Within r2SCAN+rVV10, the etch step (*Ge)(*GeH)(*Si)Si(OH) + H2O(g) + H2O(g) → (*Ge)(*Si)Si(OH)2 + *GeH2 + H2O(g) (H2O breaking the Si-Ge dimer bond, with a second H2O as the proton's relay) on (100) surface of Si₀.₅Ge₀.₅ in the 2×1 reconstruction with one H at each end of every dimer (attack on the 2.46 Å bond of Si, initial distances to O, Si, Ge and Ge of 1.66, 2.36, 2.40 and 2.46 Å respectively, 1.22 nm² slab cell) (remark: one random arrangement of the alloy) is found to have a dipole moment change Δμz per cell (z pointing out of the surface, after minus before the step, any volatile product removed) of -0.04 e Å.
Within DFT-r2SCAN, an O atom (bonded to 2 In and 2 Zn; to 2 In and 3 Zn without the defect; 2.66 Å from the defect) at an O vacancy holding one H (charge +1; as H on metal; the missing O was bonded to 1 In and 3 Zn; nearest metals Zn at 1.7 Å, Zn at 2.0 Å, Zn at 2.3 Å, In at 2.8 Å and In at 3.1 Å) in amorphous indium-zinc oxide (1:2 In:Zn) (remark: not checked against measurements; a learned potential made the glass; includes a lasting rearrangement of the glass; without the cell's charged background, about 0.2 eV higher per unit of positive charge; with the core hole its sign may differ) is found to have an O 1s XPS binding energy shift (initial-state approximation) referenced to the mean of all O sites in the defect-free film of 0.14 eV and an O 1s binding energy shift in the initial-state approximation, relative to the same atom without the defect of 0.26 eV.
Within r2SCAN+rVV10, a single platinum adatom on platinum (111) with a quarter-monolayer sulfur coverage (remark: the program warned about an electronic state; the added element's arrangement is assumed) is found to have a shortest interatomic distance to S at the top of the lowest hopping barrier of 2.14 Å, a transition-state height above the clean surface's topmost atom, for the lowest-barrier hop of 0.74 Å, a q_Bader(TS), lowest-barrier hop of 0.01 e and an absolute Hirshfeld spin moment of the adatom at the saddle point of the easiest hop of 0.00 μB.
Within optB88-vdW//rev-vdW-DF2, the reaction NbBr₅* + H* -> NbBr₄* + HBr* on silicon-terminated NbSi₂(10-12) precovered with 9.8 H/nm² (cell cross-section 1.53 nm^2) (remark: the same calculation in rev-vdW-DF2 missed its lab check on clean surfaces' barriers; the surface itself rearranges; the layer rearranges into a higher form than its reference, and a lower one may exist; it may split as it lands; the barrier may be too high, as the path starts above the reactants' lowest state; the saddle has no imaginary mode on a rigid slab) is found to have an E_act vs. separately adsorbed reactants of 1.69 eV.
Vanadium interstitial migration in HfSiO₄ [I4₁/amd] (path: the lowest for long-range travel along one line, charge +2) was studied in DFT-r2SCAN (remark: the supercell may bias an open shell's anisotropy; not checked against measurements), where its dE_m/dε for in-plane biaxial strain, (001) plane (ε > 0 in tension) equals -124 meV/%, its minimum strain derivative of the migration barrier over orientations, uniaxial stress along [100] (tensile strain positive) equals -63 meV/% and its largest (most positive) strain coefficient of the migration energy among orientations, under uniaxial tension along [100] equals -55 meV/%.
TaAl3 [I4/mmm] (D022 structure, under a constant hydrostatic pressure of 8 GPa, in tension along [001], other stresses relaxed, stress and strain counted from the hydrostatic state) was studied in RPBE (remark: not checked against measurements; in r2SCAN an instability sets in before the peak), where its ideal tensile strength (first maximum of the true stress) equals 36.8 GPa and its engineering strain at the peak of the tensile stress–strain curve equals 27.5 %.
An F atom (bonded to Mo, and to Mg of the surface; one of 4 alike) of intact adsorbed MoF6 on bare MgO(100) (coverage 0.71 per nm²) was studied in r2SCAN ΔSCF on r2SCAN+rVV10 geometries (remark: its lab check passed, but had no case like this; a bond of the surface opens; less sure, as electrons probably drifted into a level that the hole pulls down), where its F 1s binding energy (referenced to the vacuum level of the adsorbate-free surface, calibrated to one measured line) equals 689.93 eV.
Within rev-vdW-DF2, an ordered monolayer of the carboxylic acid C12H25NO2 (R-COOH → RCOO* + ½ H2, R = 11-aminoundecyl) on bare Mo(110) surface (areal density 4.09 nm⁻², 2-molecule supercell) (remark: not checked against measurements; a carboxylate has bent over, and binds through its carbon too) is found to have an energy change per molecule on reaction of the gas with the uncoated surface (negative if energy is released) of -3.25 eV and an energy change per unit area on reaction of the gas with the uncoated surface (negative if energy is released) of -13.3 eV/nm².
polar orthorhombic (Pca21) ZrO₂ (epitaxial constraint: polar phase (011), biaxial strain 0%, orientation chosen by lowest energy for this phase) was studied in r2SCAN+rVV10 (remark: not checked against measurements), where its shortest axis of the pseudocubic unit cell equals 5.061 Å, its intermediate pseudocubic lattice parameter equals 5.083 Å and its maximum pseudocubic lattice parameter equals 5.271 Å.
a C vacancy with added 3 H near the interface of nitrided SiO2 on the polar faces of 4H-SiC (3.8 Å into the 4H-SiC from interface 1, the Si face, (0001), of 4H-SiC against nitrided SiO2) was studied in HISS (remark: one site in one model; shallow levels aren't counted), where its stable charge state q at EF = EV (4H-SiC) equals 3 e and its equilibrium charge state at EF = EC in 4H-SiC equals -1 e.
Within PBEsol on r2SCAN geometries, interstitial F (2.4 Å into the electrode from the electrode's outer plane; nearest its centre are F at 0.0 Å, Ti at 2.1 Å and Ti at 2.2 Å) in a stack of TiN(001)/monoclinic ZrO₂(010)/TiN(001) capacitor with excess oxygen (5.5 atoms/nm²) (remark: atoms' shifts narrowly missed their lab check; one small model of the interface; includes a wider rearrangement of the stack; atoms move off their sites) is found to have a defect-induced N 1s core-level binding energy shift (initial-state approximation, mean of 2 atoms at 2.8 Å from the defect centre, lower-valued of 2 groups there) of -0.02 eV, an initial-state N 1s core-level shift (CLS) in binding energy due to the defect for a single atom at 2.8 Å from its centre (higher in value of 2 inequivalent sites there) of 0.31 eV, an initial-state N 1s core-level shift (CLS) in binding energy due to the defect for a single atom at 2.9 Å from its centre (lower in value of 2 inequivalent sites there) of -0.09 eV, a mean initial-state N 1s core-level shift (CLS) in binding energy due to the defect for 2 atoms at 2.9 Å from its centre (higher in value of 2 inequivalent sets there) of 0.05 eV, an initial-state N 1s core-level shift (CLS) in binding energy due to the defect for a single atom at 3.0 Å from its centre (lower in value of 2 inequivalent sites there) of -0.11 eV and an initial-state N 1s core-level shift (CLS) in binding energy due to the defect for a single atom at 3.0 Å from its centre (higher in value of 2 inequivalent sites there) of 0.02 eV.
An O atom (bonded to 3 In; 2.88 Å from the defect) at an O vacancy holding one H (charge +1; as H on metal; the missing O was bonded to 1 In and 3 Zn; nearest metals Zn at 2.0 Å, In at 2.2 Å, Zn at 2.3 Å, In at 3.0 Å and Zn at 3.1 Å) in amorphous In-Zn oxide (In:Zn = 1:1) was studied in HSE06 on r2SCAN geometries (remark: such values missed their lab check; a learned potential made the glass; includes a lasting rearrangement of the glass), where its ¹⁷O C_Q equals 2.74 MHz.
A free-standing 0.45 nm thick (001) film of Cu3Al [Pmmn] (with the a axis shorter than b, 4 atomic layers, both faces Al/Cu-terminated and cut 0.77 Å above the next Cu layer, 300 K, current along [100]) was studied in PBEsol on rescaled r2SCAN geometries (remark: not checked against measurements), where its width-normalized ballistic conductance at ΔEF = -0.2 eV equals 6.41 G₀/nm, its width-normalized ballistic conductance at ΔEF = -0.1 eV equals 6.86 G₀/nm, its width-normalized ballistic conductance at ΔEF = +0.1 eV equals 7.07 G₀/nm and its width-normalized ballistic conductance at ΔEF = +0.2 eV equals 7.19 G₀/nm.
The V_Zr–Hᵢ center in zircon-type ZrSiO₄ (charge -3, C1 symmetry, local vibrational mode: the only one, mainly a stretch of O-H) was studied in RPBE at r2SCAN's lattice, where its harmonic wavenumber equals 3472 1/cm.
The band of the antisymmetric Ga-N stretch of N bonded to three Ga and Si (the higher in wavenumber of 2 such; one mode per cell) at the reacting site after the step SiMe3(NMe2) → SiMe3* + NMe2* on bare GaN(10-10) (1.0 nm² cell) was studied in r2SCAN+rVV10 (remark: the product may have lower forms), where its bond length averaged over the stretching bonds equals 1.980 Å and its Cartesian interatomic force constant along the bond equals 6.6 eV/Å².
An O atom (neighbours In at 2.04 Å (which has 5 O), In at 2.07 Å (5 O), In at 2.10 Å (5 O); 2.58 Å from the defect) at an O vacancy (charge +2; the missing O was bonded to 3 In and 1 Ga; nearest metals In at 2.4 Å, In at 2.5 Å, Ga at 2.7 Å, In at 2.7 Å and Ga at 3.2 Å) in amorphous indium-gallium oxide (1:1 In:Ga) (1 eV smearing, energy calibration from the experimental ZnO peak position) was studied in r2SCAN with a full core hole (remark: such values missed their lab check; a learned potential made the glass; the structure isn't a minimum in HSE06), where its oxygen K-edge XAS onset (0.25 Mb cross-section threshold) equals 531.29 eV, its O K-edge XAS centroid (528–548 eV) equals 538.42 eV, its energy position of peak 1 of 4 in the O K-edge X-ray absorption near-edge structure equals 533.0 eV, its O K-edge photoabsorption peak location (no. 2 of 4) equals 535.8 eV, its energy of the 3rd of 4 peaks in the O K-edge XAS spectrum equals 539.2 eV and its E_peak (O K-edge XAS, peak 4 of 4) equals 546.8 eV.